Calculations on tetragonal Ni1 Pt2 Ta1 (space group I4/mmm) with DFT (PBEsol) yield a room-temperature resistivity of 9 micro-ohm cm. With r2SCAN meta-GGA, we obtain for orthorhombic Hf1 Si1 Ta1 (space group Fmmm) a room-temperature resistivity of 28 micro-ohm cm. With r2SCAN meta-GGA, we obtain for trigonal O1 Y6 (space group P3̄1m) a room-temperature resistivity of 85 micro-ohm cm. With r2SCAN meta-GGA, we obtain for orthorhombic Ge1 La1 Zn1 (space group Imma) a room-temperature resistivity of 63 micro-ohm cm. As measured, unstrained Cu (Fm-3m) has a resistivity of 1.67 μΩ cm (pure copper). With DFT (PBEsol), we obtain for Cu (+1% (110) biaxial strain) a room-temperature resistivity of 2 micro-ohm cm. Calculations on TaNbMo2P4 (space group Amm2) with DFT (PBEsol) yield a room-temperature resistivity of 18 micro-ohm cm. Calculations on trigonal Ba2 Sr1 Zn2 (space group P3̄m1) with DFT (PBEsol) yield a room-temperature resistivity of 122 micro-ohm cm. With r2SCAN meta-GGA, we obtain for trigonal C3 Nb3 Ta1 W2 (space group P3m1) a room-temperature resistivity of 22 micro-ohm cm. Calculations on tetragonal Hf2 Sb1 W1 (space group P4/mmm) with r2SCAN meta-GGA yield a room-temperature resistivity of 34 micro-ohm cm. With DFT (PBEsol), we obtain for Si5C (space group Imm2) (at 6 GPa) (remark: doubtful) a room-temperature resistivity of 53 micro-ohm cm. With DFT (PBEsol), we obtain for cubic Cu4 In1 Sn1 (space group F4̄3m) a room-temperature resistivity of 9 micro-ohm cm. With DFT (PBEsol), we obtain for MgSrPdAg (space group R3m) a room-temperature resistivity of 8 micro-ohm cm. With r2SCAN meta-GGA, we obtain for NbTi2Ru (space group P4/mmm) a room-temperature resistivity of 37 micro-ohm cm. With r2SCAN meta-GGA, we obtain for trigonal C6 Nb1 Ta5 (space group P3̄m1) a room-temperature resistivity of 23 micro-ohm cm. With DFT (PBEsol), we obtain for hexagonal As1 Mo1 (space group P6̄m2) a room-temperature resistivity of 13 micro-ohm cm. Calculations on cubic Ag1 Pt1 Sb1 (space group F4̄3m) (in the unit cell of CuPtSb) with DFT (PBEsol) (remark: doubtful: differences from other cells or methods may come from unequal k-meshes, smearings or other settings) yield a room-temperature resistivity of 51 micro-ohm cm.